Formula; Space group; Case; Theory; Bulk modulus B_0 [GPa]
LiLaSe2; R-3m; -; GGA-PBEsol; 40
WRhNi2; No. 139; -; PET-OMat-S (machine-learned potential); 244
MgCo2; Fd-3m; -; r²SCAN; 128
RhAlCu2; No. 25; -; PET-OMAD-S (machine-learned potential); 159
Mn4Sb2AsP; P-3m1; -; GGA-PBEsol; 102
C6F6; No. 14; -; rVV10; 12
Mo3Fe; No. 223; -; PET-OMat-S (machine-learned potential); 194
YCrNi4; No. 216; -; PET-OMat-S (machine-learned potential); 138
MoMnFeGa; No. 216; -; PET-OMat-S (machine-learned potential); 231
NbMo5; No. 65; -; HSE; 270
CaCu2Ga; No. 166; -; HSE; 56
C6Br4F8N2O6; P-1; -; rVV10; 9
Ta3Mo5; Imm2; -; PET-OMat-S (machine-learned potential); 231
CoCu6; C2/m; -; MACE-MPA-0 (machine-learned potential); 138
Rb3SiTe3; C2/m; on the lattice of K3SiTe3; GGA-PBEsol; 22
Ti7Sn; I4/mmm; -; GGA-PBEsol; 112